When the point defect F_Se in ordered Cd0.25Zn0.75Se (Amm2, orthorhombic) (Wyck. 2b, frac. coords. 0.5 0 0.86) is calculated with hybrid DFT (HSE06), the ε(+1/-1) − E_v is 1.77 eV and the E_c − ε(+1/-1) is 0.26 eV.

We ran r²SCAN with HSE06 band edges on the point defect Sr_i in strontium dihydroxide (Pnma, orthorhombic) (remark: further charges may be stable) and found that its ε(+2/+1) − E_v is 4.93 eV, its E_c − ε(+2/+1) is 0.99 eV, its ε(+1/0) − E_v is 5.11 eV and its E_c − ε(+1/0) is 0.80 eV.

When the point defect H_i in ordered BeSn0.5Ge0.5As2 (I-4, tetragonal) is calculated with r²SCAN with HSE06 band edges, the ε(+1/-1) − E_v is 0.84 eV and the E_c − ε(+1/-1) is 0.46 eV.

When the point defect O_Bi in BiCa2F (P21/c, monoclinic) is calculated with r²SCAN+rVV10 with HSE06 band edges, the ε(+1/0) − E_v is 1.00 eV, the E_c − ε(+1/0) is 0.56 eV, the ε(0/-1) − E_v is 1.13 eV and the E_c − ε(0/-1) is 0.43 eV.

When the point defect V_O in cubic perovskite strontium metasilicate is calculated with hybrid DFT (HSE06) (remark: further charges may be stable), the ε(+2/+1) − E_v is 3.37 eV, the E_c − ε(+2/+1) is 1.34 eV, the ε(+1/0) − E_v is 3.50 eV and the E_c − ε(+1/0) is 1.21 eV.

When the point defect Ho_Ta in holmium orthotantalate (C2/c, monoclinic) is calculated with r²SCAN with HSE06 band edges (remark: further charges may be stable; 4f levels left out), the ε(-1/-2) − E_v is 1.58 eV and the E_c − ε(-1/-2) is 4.13 eV.

We ran hybrid DFT (HSE06) on the point defect Se_As in CuMgAs (P4/nmm, tetragonal) (remark: further charges may be stable) and found that its ε(+1/0) − E_v is 0.22 eV and its E_c − ε(+1/0) is 0.01 eV.

When Al on Ti's site in ZnTiF6 (R-3) is calculated with DD-RSH-CAM (remark: further charges may be stable), the ε(+1/0) − E_v is 3.23 eV, the E_c − ε(+1/0) is 7.52 eV, the ε(0/-1) − E_v is 4.00 eV and the E_c − ε(0/-1) is 6.74 eV.

We ran DD-RSH-CAM on In on S's site in LaInS3 (Pnma) (site 4c at 0.35 0.25 0.51) (remark: further charges may be stable) and found that its ε(+3/+2) − E_v is 1.21 eV, its E_c − ε(+3/+2) is 0.75 eV, its ε(+2/0) − E_v is 1.61 eV, its E_c − ε(+2/0) is 0.35 eV, its ε(0/-1) − E_v is 1.62 eV and its E_c − ε(0/-1) is 0.34 eV.

We ran r²SCAN with HSE06 band edges on the point defect Be_Si in BeSiAsP (Cc, monoclinic) (remark: further charges may be stable) and found that its ε(0/-1) − E_v is 0.25 eV, its E_c − ε(0/-1) is 1.46 eV, its ε(-1/-2) − E_v is 0.59 eV and its E_c − ε(-1/-2) is 1.12 eV.

We ran r²SCAN with HSE06 band edges on the point defect Tm_Mg in Mg3SeS2 (Immm, orthorhombic) (crystallographic site 4i, (x, y, z) = (0, 0, 0.33)) (remark: further charges may be stable; 4f levels left out) and found that its ε(+1/0) − E_v is 3.20 eV and its E_c − ε(+1/0) is 0.02 eV.

When C on P's site in CdAsP (I212121) is calculated with r²SCAN with HSE06 band edges, the ε(+1/-1) − E_v is 0.38 eV and the E_c − ε(+1/-1) is 0.77 eV.

When Si on Hf's site next to Ti on Hf's site in monoclinic HfO2 (P21/c) is calculated with PBE0 (remark: the host may rearrange around Si_Hf–Ti_Hf(+2)), the ε(+2/+1) − E_v is 0.70 eV.

We ran DD-RSH-CAM on the point defect C_As in ZnGeAsP (Cc, monoclinic) and found that its ε(0/-1) − E_v is 0.03 eV and its E_c − ε(0/-1) is 1.66 eV.

When the point defect In_Mg in InMg2PN4 (Pmn21, orthorhombic) is calculated with hybrid DFT (HSE06), the ε(+1/0) − E_v is 3.17 eV and the E_c − ε(+1/0) is 0.05 eV.

When Sm on Ag's site in Ag10Si4O13 (P-1) (site 2i at 0.21 0.17 0.56) is calculated with hybrid DFT (HSE06) (remark: further charges may be stable; 4f levels left out), the ε(+2/+1) − E_v is 1.42 eV, the E_c − ε(+2/+1) is 0.21 eV, the ε(+1/0) − E_v is 1.58 eV and the E_c − ε(+1/0) is 0.05 eV.